DFT results

compound  symmetry  case  theory  net magnetic moment μ [μ_B/atom]
WMn2Ga(110) surface  P4/mmm  4.2 Å thick film  r2SCAN  1.27
U2TlSe6  Immm  -  HISS  0.44
UPt3  P63/mmc  (0001) surface, 5.0 Å film  LDA  0.36
VPt2S3Se3  Cm  atomically thin sheet, number of layers: 1  r2SCAN+D3(BJ)  0.11
TmAu2(001) surface  I4/mmm  9.0 Å thick film  r2SCAN  0.50
Mn2Ga2Sn(0001) surface  P-3m1  14.9 Å thick film  vdW-DF-C09  0.99
CdMn2Br6  P-31m  atomically thin sheet, number of layers: 1  LAK  1.11
LiUN2(001) surface  I4_1/amd  16.5 Å thick film  PBEsol  0.25